## Al12P6As3BiSb2 [P1]
DFT (PBE) results
calculated bandgap: 0.6 eV

## AlIn [P4/mmm, #123], +1.5% strain applied along the [001] axis
DFT (PBE) results
mean density of states in a window of roughly ±0.2 eV centred on E$_{F}$: 0.447 states/eV per atom
mean magnitude of the group velocity on the Fermi surface: 13.99 10⁵ m/s
E$_{strain}$: 1.507 meV per atom
uniaxial stress σ (positive in tension): 0.744 GPa